First-principles data

rev-vdW-DF2//r²SCAN+rVV10 run on CF4 adsorption complex on an amorphous SiO2 surface carrying Si-CH3 groups (4.1 groups/nm²), 0.69 intact molecules per nm² (remark: not checked against measurements; one small patch, and a learned potential made the glass) finished: energy of adsorption, negative when adsorption is favorable = -0.27 eV